Simulation summary

Crystal  Symmetry  System  Method  Remark  Strain normal to the (0001) plane [%]
Co2PdNi2  R-3m  -1% biaxial strain in the (0001) plane  GGA-PBEsol  -  0.629
Ti<sub>5</sub>C<sub>2</sub>N<sub>3</sub>  R-3m  -3% biaxial strain in the (0001) plane  GGA-PBEsol  -  1.812
Cs<sub>2</sub>LiInCl<sub>6</sub>  R-3m  -1.6% biaxial strain in the (0001) plane  r²SCAN  -  0.767
In<sub>3</sub>GaP<sub>4</sub>  R3m  -0.8% biaxial strain in the (0001) plane  GGA-PBEsol  -  0.459
4H-SiC  -  -2.4% biaxial strain in the (0001) plane  GGA-PBE  -  0.480
Ge<sub>4</sub>SnC<sub>3</sub>  P3m1  +1.5% biaxial strain in the (0001) plane  GGA-PBE  -  -0.466
In<sub>4</sub>Te<sub>2</sub>SeS  P3m1  -0.5% biaxial strain in the (0001) plane  PBE+D3(BJ)  -  0.436
Na<sub>3</sub>LiS<sub>4</sub>  P-3m1  -2.4% biaxial strain in the (0001) plane  GGA-PBEsol  -  0.824
MnTiO<sub>3</sub>-II  -  +3% biaxial strain in the (0001) plane  r²SCAN  -  -2.563
WMoN<sub>2</sub>  P3m1  +2.4% biaxial strain in the (0001) plane  GGA-PBE  -  -1.940
MoCo  R-3m  -1.5% biaxial strain in the (0001) plane  GGA-PBE  -  0.767
Cr<sub>3</sub>C<sub>2</sub>N  P-62m  +1.6% biaxial strain in the (0001) plane  GGA-PBE  doubtful  -0.633